First-principles data

Q: What does DFT (PBEsol) give for ordered Mg0.25Cd0.75O [Pm-3m] (remark: doubtful: the cell and its end members may not have kept one structure)?
A: The ΔE_mix vs. Fm-3m MgO and Fm-3m CdO is 87.78 meV/atom.

Task: estimate the DFT (PBEsol) result for ordered Mg0.5Cd0.5O [P4/mmm].
Answer: ΔE_mix vs. Fm-3m MgO and Fm-3m CdO 137.6 meV/atom

Task: estimate the revTPSS result for ordered Mg0.75Cd0.25O [Pm-3m] (remark: doubtful: it includes the strain energy of another functional's geometry).
Answer: ΔE_mix vs. Fm-3m MgO and Fm-3m CdO 134.0 meV/atom